Computed values

Q: What does r2SCAN give for BaIr4In2Sn4 intermetallic (space group I-42m, no. 121)?
A: The effective mass of holes in the a–b plane is 0.66 m_0 and the hole effective mass along the c axis is 0.56 m_0.

Task: estimate the r2SCAN result for CuAlTeO6 (space group P42nm).
Answer: effective mass of holes in the a–b plane 1.5 m_0 and hole effective mass along the c axis 1.8 m_0

Q: What does r2SCAN give for Cs2Ti2O5 (cesium titanium oxide) (space group C2/m, no. 12)?
A: The m*h,b is 4.3 m_0, the effective hole mass along a direction tilted 4° from the normal to the b–c plane is 12 m_0 and the valence-band hole effective mass at an angle of 4° to c is 23 m_0.

Task: estimate the r2SCAN result for NaP2S6Sm (space group P21/c, no. 14).
Answer: valence-band hole effective mass at an angle of 3° to c 1.9 m_0, effective hole mass along a direction tilted 3° from the normal to the b–c plane 2.5 m_0 and m*h,b 3.1 m_0

Task: estimate the r²SCAN+rVV10 result for Cs2Dy2HfS6 (cesium dysprosium hafnium sulfide) (space group C2/m, no. 12).
Answer: m*h,b 0.57 m_0, a-axis hole effective mass 0.60 m_0 and effective mass of holes along c* 32 m_0

Task: estimate the r²SCAN+rVV10 result for C18H16N2S4 (space group P21/c).
Answer: m*h,b 2.4 m_0 and effective mass of holes in a direction inclined at 5° to [10−1] 18 m_0

Q: What does r²SCAN+rVV10 give for Rb3LaTm2S6 (space group C2/m)?
A: The a-axis hole effective mass is 0.77 m_0, the m*h,b is 0.78 m_0 and the effective mass of holes along c* is 4.7 m_0.

Task: estimate the r²SCAN+U result for Mg2MnHfO6 (magnesium manganese hafnium oxide) (space group R3, no. 146).
Answer: effective mass of holes in the a–b plane 4.9 m_0 and hole effective mass along the c axis 3.0 m_0

Q: What does r2SCAN give for 1:2 ordered perovskite Ba3O9Ta2Zn?
A: The effective mass of holes in the a–b plane is 1.9 m_0 and the hole effective mass along the c axis is 2.1 m_0.

Q: What does r²SCAN+rVV10 give for Cs3Br2Cl (space group Immm)?
A: The m*h,b is 0.87 m_0, the a-axis hole effective mass is 23 m_0 and the hole effective mass along the c axis is 36 m_0.

Task: estimate the r2SCAN result for AgCuIn2S8Sn2 (space group Imm2, no. 44).
Answer: a-axis hole effective mass 1.2 m_0, m*h,b 1.4 m_0 and hole effective mass along the c axis 1.7 m_0

Q: What does r2SCAN give for Cs2ScPu3O12 (cesium scandium plutonium oxide) (space group R-3m, no. 166)?
A: The effective mass of holes in the a–b plane is 9.9 m_0 and the hole effective mass along the c axis is 29 m_0.

Q: What does r²SCAN+U give for MnCr2O4 (space group Pnma)?
A: The hole effective mass along the c axis is 6.9 m_0, the m*h,b is 7.4 m_0 and the a-axis hole effective mass is 24 m_0.

Task: estimate the r2SCAN result for V4O5(AsO4)2 (space group P1).
Answer: effective mass of holes in a direction inclined at 10° to [1−10] 20 m_0 and effective mass of holes in a direction inclined at 10° to [110] 30 m_0

Task: estimate the r²SCAN+rVV10 result for Rb2AuBr (rubidium gold bromide) (space group Cmcm, no. 63).
Answer: a-axis hole effective mass 0.48 m_0 and hole effective mass along the c axis 0.88 m_0

Q: What does r2SCAN give for ZnMnAl4Se8 (zinc manganese aluminum selenide) (space group C2, no. 5)?
A: The m*h,b is 3.9 m_0, the effective mass of holes in a direction inclined at 10° to [10−1] is 4.1 m_0 and the effective mass of holes in a direction inclined at 10° to [101] is 7.9 m_0.

Q: What does r²SCAN+U give for BaFe4O7 (barium iron oxide) (space group P63/m, no. 176)?
A: The effective mass of holes in the a–b plane is 1.3 m_0.

Q: What does r²SCAN+rVV10 give for Au2Cl3 (gold chloride) (space group Fdd2, no. 43)?
A: The hole effective mass along the c axis is 2.5 m_0, the a-axis hole effective mass is 3.2 m_0 and the m*h,b is 8.7 m_0.

Task: estimate the r2SCAN result for Rb2PbW3O12 (space group R-3m).
Answer: effective mass of holes in the a–b plane 5.1 m_0 and hole effective mass along the c axis 1.6 m_0

Q: What does r²SCAN+rVV10 give for Br4I2OsRb2 (space group Fmmm, no. 69)?
A: The hole effective mass along the c axis is 1.2 m_0 and the m*h,b is 1.4 m_0.

Task: estimate the r2SCAN result for CrSi2 (chromium silicide) (space group Fddd, no. 70).
Answer: hole effective mass along the c axis 0.61 m_0, m*h,b 1.8 m_0 and a-axis hole effective mass 3.9 m_0
As measured, CrSi2 (C40, P6222) has a hole mass of 5 m_e (along c) and a hole mass of 3 m_e (in the basal plane).

Task: estimate the r²SCAN+rVV10 result for ZnAl2Te4 (zinc aluminum telluride) (space group P-42m, no. 111).
Answer: effective mass of holes in the a–b plane 0.53 m_0 and hole effective mass along the c axis 0.87 m_0

Q: What does r2SCAN give for Ba7BrClF12 (space group P-6, no. 174)?
A: The hole effective mass along the c axis is 1.1 m_0.

Q: What does r²SCAN+rVV10 give for K2NaUTe4 (potassium sodium uranium telluride) (space group P2/m, no. 10)?
A: The hole effective mass at 10° from the c* axis is 2.2 m_0, the m*h,b is 3.1 m_0 and the effective hole mass along a direction 10° from the a axis is 4.1 m_0.